Relaxed structures from a DFT study of In on Hf's site near the interface of amorphous HfO2 on amorphous InGaZnO4

They can include metastable forms and reference structures, such as a clean host or a free molecule. Learned potentials proposed many of the starting structures, and made any amorphous part.

A periodic cell (Ga40Hf79In41O320Zn40, net moment 1 μB), relaxed in HSE06:
520
Lattice="11 11 0 -11 11 0 0 0 26.3517" pbc="T T T"
O -3.123 12.041 0.028
O -4.943 8.425 0.095
O 6.051 8.417 0.125
O 7.854 12.07 0.056
In 1.712 9.334 0.226
In -9.283 9.332 0.251
O 4.38 5.729 0.436
O 4.38 16.741 0.427
O -5.838 11.106 0.471
O 5.179 11.087 0.462
Ga 0.881 4.348 0.718
O -7.567 8.293 0.662
O 3.423 8.288 0.658
Ga 0.886 15.354 0.725
In -1.492 2.179 0.872
O -0.592 5.636 0.893
In -1.509 13.191 0.865
O -0.606 16.62 0.892
Zn -5.778 13.038 1.004
Zn 5.235 13.029 0.992
O 0.185 8.002 1.107
O 0.197 18.99 1.133
O -3.328 9.786 1.494
O 7.657 9.797 1.527
Zn -4.013 7.525 1.589
Zn 6.975 7.514 1.617
O -3.805 5.445 1.68
O -3.814 16.441 1.72
In -6.168 9.579 1.803
In 4.828 9.574 1.81
O 0.744 10.314 1.844
In -1.292 9.566 1.856
O -10.262 10.314 1.858
In -9.121 12.055 1.913
In 1.882 12.052 1.915
In -1.301 20.565 1.875
O 0.8 2.874 2.007
O 1.854 5.391 1.97
Zn -3.731 11.596 2.042
O 0.82 13.883 2.014
O 1.856 16.405 1.973
Zn 7.269 11.607 2.072
Ga -1.993 5.531 2.223
In 3.635 6.615 2.197
O 3.657 13.15 2.197
O -7.35 13.159 2.207
Ga -1.993 16.525 2.233
In 3.643 17.619 2.195
O -2.212 7.466 2.32
O -4.371 13.434 2.342
O -2.213 18.464 2.318
Ga 0.64 6.778 2.438
O 6.616 13.438 2.358
Ga 0.654 17.784 2.472
O -1.757 3.686 2.622
O -1.751 11.906 2.643
O -1.75 14.683 2.636
O 9.249 11.91 2.659
O -5.643 7.768 2.77
O 5.342 7.764 2.787
O 3.2 10.449 2.82
O -7.798 10.456 2.818
Zn 2.937 3.787 2.898
Zn 2.94 14.779 2.887
Zn -4.811 15.216 2.924
Zn 6.186 15.232 2.877
O 1.97 7.836 3.103
O 1.984 18.849 3.118
O -5.14 10.857 3.378
O 5.853 10.856 3.394
O 4.499 15.898 3.448
O 4.495 4.896 3.467
O -0.532 5.941 3.63
Ga -9.368 9.634 3.573
Ga 1.624 9.622 3.565
O -0.531 16.942 3.64
Zn -6.765 11.934 3.707
Zn 4.232 11.935 3.707
In 0.101 3.864 3.793
Zn -2.842 13.457 3.822
Zn 8.155 13.472 3.829
In 0.108 14.862 3.799
O -0.699 9.312 3.917
O -0.712 20.311 3.931
O -9.782 11.613 4.105
O 1.222 11.61 4.097
O -3.335 5.999 4.533
In -1.882 7.611 4.513
In -1.89 18.612 4.526
O 1.988 4.024 4.591
In -0.806 11.385 4.587
In 10.189 11.385 4.598
O 1.999 15.03 4.583
O -3.339 17.003 4.552
In -5.202 7.195 4.733
In 5.786 7.188 4.748
Ga -4.155 10.387 4.829
Ga 6.836 10.382 4.845
O 3.677 6.847 4.947
O 3.69 17.851 4.93
O -3.713 8.658 4.97
O 7.274 8.652 4.98
O -4.218 14.282 5.019
O 6.786 14.271 5.038
O -0.795 2.648 5.19
O -2.82 11.672 5.229
O 8.176 11.661 5.244
O -0.783 13.641 5.192
O -8.935 9.443 5.428
O 2.056 9.433 5.424
O -7.254 12.696 5.401
O 3.744 12.689 5.404
In 3.625 4.849 5.545
In 3.64 15.853 5.53
Ga -3.742 4.819 5.885
Ga -3.744 15.818 5.897
Ga -7.995 8.027 6.114
Ga 2.997 8.027 6.13
In -8.98 11.616 6.093
In 2.018 11.61 6.088
Zn -5.558 13.159 6.057
Zn 5.438 13.154 6.062
O -5.362 5.624 6.291
O -5.022 11.091 6.308
O 5.976 11.08 6.332
O -5.37 16.613 6.306
O -1.088 7.499 6.46
O -0.042 10.744 6.492
O -1.089 18.5 6.471
O -0.04 21.736 6.501
O -6.249 8.482 6.706
O 4.746 8.472 6.726
Zn 0.378 8.794 6.756
Zn 0.387 19.787 6.768
Ga -0.369 3.043 6.941
Ga -0.363 14.039 6.943
Ga -3.263 11.966 7.082
Ga 7.738 11.967 7.091
O 0.066 4.757 7.428
O -2.677 4.893 7.394
O 1.814 7.426 7.38
O 0.067 15.754 7.419
O -2.676 15.885 7.403
O 1.822 18.417 7.36
Ga 4.873 10.143 7.474
Ga -6.123 10.152 7.454
O 3.3 15.499 7.545
O 0.998 1.917 7.595
O 3.288 4.507 7.564
Ga -1.242 6.085 7.578
O 0.998 12.91 7.603
Ga -1.242 17.081 7.584
Zn -5.456 6.969 7.717
Zn 5.54 6.961 7.731
O -7.864 10.709 7.706
O 3.129 10.7 7.702
O -4.523 13.239 7.7
O 6.472 13.235 7.705
O -1.807 2.162 7.77
O -1.805 13.16 7.768
Zn 1.739 5.607 8.087
O -2.545 10.585 8.065
O 8.448 10.587 8.082
Zn 1.747 16.596 8.063
In -0.612 11.375 8.433
In 10.392 11.368 8.433
O -3.837 7.291 8.698
O 7.172 7.279 8.695
O 0.585 9.521 8.83
O 0.604 20.513 8.843
In -3.212 3.459 8.919
In -3.207 14.444 8.928
O -5.249 10.413 9.014
O 5.74 10.401 9.046
Zn 2.013 2.266 9.162
Ga 4.2 4.525 9.249
Zn 2.034 13.238 9.16
Ga 4.196 15.533 9.24
O 4.479 17.443 9.23
O 4.501 6.423 9.263
O -0.771 6.652 9.328
In -3.461 9.201 9.26
In 7.554 9.185 9.269
Ga -8.619 10.002 9.264
Ga 2.365 9.98 9.252
O -0.755 17.645 9.331
Zn -5.514 12.365 9.458
Zn 5.496 12.386 9.45
O 3.93 13.68 9.547
O -7.073 13.679 9.555
O 3.622 8.889 10.01
O -4.9 15.472 9.994
O 6.09 15.493 9.979
O 2.382 5.394 10.11
Ga -0.116 8.31 10.051
O -7.383 8.914 10.061
O 2.385 16.372 10.085
Ga -0.1 19.304 10.067
O 2.149 11.448 10.279
O -8.874 11.472 10.278
O -3.841 12.947 10.294
O 7.162 12.969 10.286
O -0.917 11.892 10.399
O 10.085 11.88 10.391
In -4.708 6.612 10.548
In 6.318 6.587 10.548
Ga 3.147 7.123 10.546
Ga 3.136 18.12 10.524
O -2.026 3.957 10.621
O -1.734 9.009 10.585
O -1.999 14.943 10.61
O -1.727 19.987 10.59
Ga -1.411 5.683 10.783
Ga -1.38 16.669 10.784
O 1.335 2.76 10.938
O 1.355 13.725 10.947
O 1.373 7.894 11.065
O -4.514 8.786 11.086
O 6.476 8.76 11.081
Ga 4.91 9.828 11.095
O 1.379 18.863 11.086
Ga -6.097 9.807 11.178
O -6.002 11.642 11.302
O 5.026 11.656 11.298
In -2.681 11.671 11.376
In 8.32 11.695 11.368
Ga 1.677 4.41 11.63
O -2.859 6.432 11.606
Zn -10.371 11.588 11.565
Zn 0.642 11.591 11.554
In -7.644 12.841 11.569
In 3.381 12.838 11.572
Ga 1.703 15.385 11.61
O -2.834 17.409 11.609
Zn -4.236 14.348 11.697
Zn 6.782 14.387 11.687
O -6.493 6.722 11.826
O -0.032 5.208 11.903
O 4.533 6.716 11.87
O -0.001 16.182 11.898
O 3.449 3.908 12.172
O 3.481 14.914 12.152
In -1.146 3.254 12.489
In -2.442 8.431 12.508
In -1.148 14.23 12.472
In -2.417 19.434 12.525
O 0.284 9.952 12.589
O 0.272 20.928 12.581
O 4.246 9.406 12.782
Ga 4.45 5.207 12.887
Ga 1.029 8.313 12.947
O -6.708 9.416 12.883
O -3.081 13.161 12.907
O 7.92 13.179 12.893
Ga 4.445 16.245 12.873
O -2.907 10.497 13.015
O 8.092 10.505 12.996
Ga 1.037 19.304 12.976
O -4.831 15.516 13.142
O 6.168 15.544 13.142
O -0.256 1.554 13.176
O -0.244 12.55 13.195
O -0.63 7.48 13.346
O -8.406 12.013 13.307
O 2.622 12.001 13.312
O -0.62 18.446 13.336
O 1.988 6.689 13.444
Zn 5.532 8.258 13.502
O 2.004 17.689 13.503
O 1.108 3.905 13.594
O 1.17 14.892 13.584
Zn -5.409 8.39 13.742
Zn -3.24 16.786 13.699
Zn -3.279 5.8 13.755
O 7.235 7.627 13.822
O -3.739 7.644 13.86
Zn -0.794 10.708 13.936
Zn 10.222 10.721 13.938
O -1.646 4.619 14.003
O -1.596 15.596 13.989
Hf 0.2 5.732 14.133
Zn 3.264 10.308 14.127
Hf 0.248 16.701 14.116
Zn -7.767 10.336 14.163
Hf 1.393 2.11 14.471
Hf 1.403 13.095 14.451
Hf -3.606 11.979 14.647
Hf 7.393 11.981 14.613
O 4.262 5.515 14.716
O 1.85 8.848 14.732
O 4.27 16.558 14.698
O 1.847 19.847 14.751
O 5.635 13.246 15.022
O -5.36 13.265 15.097
Hf 2.983 7.124 15.252
O 4.704 8.214 15.327
Hf 3.027 18.166 15.31
O -2.07 10.902 15.395
O 8.914 10.886 15.389
Hf -5.318 15.243 15.41
Hf 5.626 15.221 15.384
O -6.276 8.241 15.488
O -10.4 11.316 15.504
O 0.624 11.311 15.568
O -3.625 16.167 15.626
O -3.704 5.164 15.722
O -4.962 10.823 15.71
O 6.047 10.849 15.723
O 8.391 13.357 15.723
O 1.629 5.674 15.821
O -2.575 13.359 15.75
O -8.156 13.626 15.835
O 2.897 13.669 15.771
O 0.043 2.783 15.92
O -0.813 6.015 15.92
O 0.094 13.834 15.906
O 1.729 16.576 15.922
O -0.736 17.017 15.89
O 3.308 10.749 16.04
O -7.772 10.797 16.057
Hf -1.817 4.262 16.203
Hf -1.781 15.277 16.193
Hf -6.501 12.242 16.53
Hf 4.488 12.278 16.481
Hf -1.05 1.157 16.571
Hf -1.013 12.173 16.576
Hf 1.337 9.701 16.688
Hf -9.71 9.768 16.704
Hf 5.819 9.053 16.782
O -3.429 7.856 16.921
O 7.506 8.09 16.931
Hf -5.004 9.097 16.982
O 2.411 7.848 17.123
O -0.187 8.276 17.149
O -0.225 19.287 17.126
O 2.376 18.86 17.152
Hf 1.823 14.588 17.308
O 5.204 15.177 17.284
O -5.573 15.317 17.349
Hf 1.758 3.353 17.476
Hf 0.594 6.41 17.453
Hf 0.606 17.472 17.466
O -0.112 4.336 17.631
O -0.059 15.398 17.647
O 10.425 10.62 17.831
O 5.091 7.413 17.916
O -0.792 10.597 17.882
O -2.655 15.723 17.94
O -2.681 4.615 17.972
O -5.837 7.493 18.024
O -5.138 12.492 18.02
O 5.719 12.476 18.044
Hf -4.196 6.116 18.125
Hf -1.979 19.797 18.139
Hf -1.992 8.736 18.167
O -7.522 13.279 18.241
Hf -4.263 17.135 18.195
O -1.667 2.009 18.305
O -3.542 10.057 18.312
O -1.458 13.186 18.274
O 3.311 13.26 18.258
O 2.2 10.24 18.356
O -8.846 10.26 18.379
O 2.111 5.139 18.541
O 5.083 9.915 18.529
O -6.126 10.036 18.506
O 1.196 13.011 18.486
O 7.924 10.443 18.576
O 2.151 16.231 18.566
O 1.039 1.993 18.67
Hf -7.49 8.518 19.015
Hf 3.541 8.477 19.026
O -2.907 7.14 19.236
Hf -5.781 14.22 19.153
Hf 5.159 14.232 19.166
O -2.894 18.242 19.21
Hf -1.144 3.804 19.319
O -0.4 6.057 19.33
Hf -1.167 14.948 19.325
O -0.418 17.138 19.329
O -5.183 5.236 19.646
O 1.667 7.743 19.686
Hf -4.746 11.227 19.686
Hf 9.636 11.453 19.652
In -1.269 11.583 19.694
Hf -8.443 11.844 19.67
O -5.168 16.298 19.719
O 1.624 18.795 19.68
Hf 6.281 11.253 19.763
Hf 2.566 11.764 19.761
O -1.025 8.697 19.994
O -1.038 19.94 19.989
O -4.161 13.512 20.15
O 6.793 13.489 20.142
Hf 1.405 5.749 20.383
O -6.454 12.282 20.359
O 4.518 12.281 20.383
Hf 1.4 16.813 20.389
O -2.353 4.768 20.56
O -8.05 9.929 20.628
O 3.04 9.902 20.597
O -10.527 11.194 20.63
O 0.586 11.184 20.607
O -2.411 15.886 20.551
O 0.457 4.009 20.733
O -6.783 7.597 20.668
O 4.27 7.58 20.666
O -2.928 11.042 20.721
O 0.476 15.05 20.674
O -1.32 2.222 20.769
O -6.842 14.827 20.786
O 4.127 14.842 20.803
Hf -1.724 6.706 20.912
O 8.082 11.189 20.939
O -1.405 13.401 20.882
Hf -1.748 17.777 20.93
Hf 0.737 9.099 21.033
Hf 0.789 20.15 21.044
O -5.038 9.928 21.44
O 5.968 9.94 21.444
O -8.725 12.974 21.383
O 2.245 13.018 21.386
Hf 4.697 5.698 21.606
Hf 4.665 16.726 21.588
Hf -3.497 3.54 21.706
Hf -3.409 14.514 21.716
O 0.19 6.986 21.764
O 0.173 18.048 21.752
Hf 0.385 2.216 21.863
O -3.097 7.833 21.856
Hf 0.36 13.319 21.902
O -3.133 18.854 21.873
O 2.568 5.921 21.994
O 2.54 16.94 22.008
O -4.49 5.219 22.259
Hf -6.834 9.225 22.256
Hf 4.183 9.202 22.258
Hf -3.12 9.783 22.333
Hf -6.866 13.323 22.311
Hf 4.095 13.344 22.332
O -4.461 16.188 22.299
Hf 7.879 9.802 22.416
O -0.904 9.569 22.519
O 2.074 8.683 22.569
O 2.061 19.703 22.614
O -0.96 20.558 22.586
O -6.971 11.224 22.84
O 4.002 11.215 22.838
O -4.825 13.413 22.844
O -2.041 5.676 22.879
O 6.133 13.423 22.863
O -2.014 16.699 22.885
O -5.919 7.388 23.083
O 5.098 7.382 23.096
O 4.167 4.273 23.212
O 4.147 15.296 23.216
O -2.344 2.932 23.254
Hf 1.545 6.962 23.442
O 0.573 11.866 23.442
O -2.335 13.962 23.35
O 0.603 0.809 23.461
O 0.371 3.374 23.521
Hf -3.752 6.736 23.546
O 0.39 14.448 23.536
Hf 1.525 17.979 23.465
Hf -3.75 17.72 23.558
O -2.502 11.112 23.945
O 8.497 11.13 24.025
O -3.755 8.774 24.08
O 7.25 8.767 24.133
Hf -1.314 4.423 24.332
Hf -0.625 10.44 24.341
O -7.752 13.111 24.289
O 3.24 13.113 24.291
Hf 10.383 10.428 24.382
Hf -1.337 15.468 24.404
O -7.04 9.27 24.498
O 3.958 9.259 24.497
O 0.103 6.024 24.592
O -4.894 11.327 24.576
O 6.103 11.315 24.562
Hf -3.748 13.039 24.608
Hf 7.272 13.017 24.577
O 0.098 17.05 24.625
O 2.97 6.334 24.697
O 2.955 17.356 24.703
O -5.109 5.851 24.876
O 0.617 8.644 24.871
Hf -6.89 11.243 24.867
Hf 4.106 11.237 24.856
O -5.102 16.848 24.897
O 0.607 19.651 24.907
Hf 1.189 2.07 25.003
Hf 1.187 13.073 25.008
Hf 3.993 4.37 25.17
Hf 4.001 15.376 25.18
O -2.514 6.359 25.27
Hf -6.417 7.434 25.311
Hf 4.586 7.427 25.324
O -2.502 17.32 25.281
O -2.754 3.603 25.617
O -5.439 14.073 25.72
O 5.559 14.076 25.72
O -2.757 14.6 25.709
Hf -0.84 7.289 25.841
O -1.7 9.257 25.846
Hf -3.72 10.026 25.75
Hf 7.262 10.04 25.793
O -0.23 0.829 25.921
O -0.259 3.359 25.94
O -0.229 11.817 25.899
O -0.251 14.353 25.946
Hf -0.851 18.298 25.881
O -1.707 20.258 25.902
O 2.256 3.696 25.996
O 2.26 14.703 26.002
O -8.639 11.386 26.117
O 2.363 11.39 26.108
Zn -4.113 4.867 26.222
Zn -4.145 15.859 26.268
